{"formula": "film of hexagonal carbon(0001) on cesium hexachloroplumbate(IV) (111)", "xc": "r²SCAN+rVV10 with HSE06 band edges", "remark": "this method failed a lab check: a barrier's change between two metals on one substrate", "electron barrier [eV]": 0.142, "hole barrier [eV]": 2.28}
{"formula": "film of rhenium(10-10) on tetragonal germanium dioxide (100)", "xc": "r²SCAN+rVV10 with HSE06 band edges", "remark": "this method failed a lab check: a barrier's change between two metals on one substrate", "electron barrier [eV]": -0.225, "hole barrier [eV]": 3.97}
{"formula": "film of Ti2AlC(0001) on zinc metavanadate (10-1)", "xc": "r²SCAN+rVV10 with HSE06 band edges", "remark": "this method failed a lab check: a barrier's change between two metals on one substrate", "electron barrier [eV]": 0.402, "hole barrier [eV]": 3.18}
{"formula": "film of chrome carbide (001) on silicon(100)", "xc": "r²SCAN+rVV10 with HSE06 band edges", "remark": "this method failed a lab check: a barrier's change between two metals on one substrate", "electron barrier [eV]": 0.525, "hole barrier [eV]": 0.591}